Computed values

PET-MAD-S 1.6 (machine-learned potential) gives the (0001) surface of hcp Ru (space group P63/mmc) (8.6 Å film) a specific surface energy of 2.75 J/m^2.
DFT-r2SCAN gives the (1 1 0) β1-NiZn surface (9.6 Å film) (remark: doubtful: it includes the strain energy of another functional's geometry) a specific surface energy of 1.87 J/m^2.